compound  symmetry  method  shear modulus [GPa]  Young's modulus [GPa]
K2Mg3Te4  Cm  r2SCAN+rVV10  9.8  24.9
CaPb3Te4  Pm-3m  r2SCAN+rVV10  26  64
CsKLiBiO3  P21/m  r2SCAN  10  28
rhombohedral silver palladium aluminum oxide AgPdAl2O4  R-3m  r2SCAN  74  196